First-principles data

| Crystal | Theory | Remark | Migration barrier on the upper terrace, by hopping [eV] | Migration barrier along the step bottom, by hopping [eV] | Interlayer hopping barrier E$_{a}$, upper step edge → lower terrace [eV] | E$_{ES}$ (hopping), descent saddle relative to terrace saddle [eV] | Step-descent barrier by exchange, from the upper step edge [eV] | Schwoebel barrier for exchange at the step edge (descent saddle less terrace saddle) [eV] |
|---|---|---|---|---|---|---|---|---|
| single Bi atom adsorbed at an A-type, square-microfaceted step of Ag(111) | r2SCAN+rVV10 | this method missed its lab check on barriers | 0.070 | 0.328 | 0.621 | 0.486 | 0.096 | -0.039 |
| a single Cr adatom at a B step (with a triangular microfacet) of Au(111) | PBEsol | the same calculation in r2SCAN+rVV10 missed its lab check on barriers | 0.068 | 0.332 | 0.436 | 0.346 | 0.142 | 0.052 |